1. W2S3Se in Pm: PBE+D3(BJ) mean spacing of neighbouring layers 6.172 Å
2. BiSb3Se2Te4 in Pm: PBE+D3(BJ) mean spacing of neighbouring layers 9.761 Å
3. monoclinic Bi2Sb2SeTe5 in C2/m, monoclinic: PBE+D3(BJ) mean spacing of neighbouring layers 9.945 Å
4. Sn3S2Se4 in Cm: PBE+D3(BJ) mean spacing of neighbouring layers 5.942 Å
5. monoclinic VSnSe4 in P2/m, monoclinic: PBE+D3(BJ) mean spacing of neighbouring layers 5.682 Å
6. monoclinic BiSbTe3 in P2/m, monoclinic: r2SCAN+D3(BJ) mean spacing of neighbouring layers 10.41 Å
7. monoclinic Bi2Sb4Se6Te3 in C2/m, monoclinic: r2SCAN+D3(BJ) mean spacing of neighbouring layers 9.873 Å
8. monoclinic WMoTe4 in Cm, monoclinic: PBE+D3(BJ) mean spacing of neighbouring layers 6.857 Å
9. monoclinic ZrSnSe2S2 in P2/m, monoclinic: PBE+D3(BJ) mean spacing of neighbouring layers 5.912 Å
10. SnPtS4 in C2/m: PBE+D3(BJ) mean spacing of neighbouring layers 5.424 Å
11. monoclinic InGaSe2 in Cm, monoclinic: PBE+D3(BJ) mean spacing of neighbouring layers 8.165 Å
12. HfZrS4 in C2/m: PBE+D3(BJ) mean spacing of neighbouring layers 5.736 Å